Computed values

According to PET-OMat-S (machine-learned potential), In4HgSb4Te (R3m) has an elastic stiffness constant C44 of 13.87 GPa, a ν (Hill average) of 0.309, a longitudinal acoustic velocity (polycrystalline average) of 3.146 km/s, a vt (polycrystal) of 1.654 km/s and an elastic-constant Debye temperature TD of 165.7 K. At the DFT (PBEsol) level, NiPtBa2O6 (Fm-3m) shows a total magnetic moment per atom of 0.23 μ_B/atom.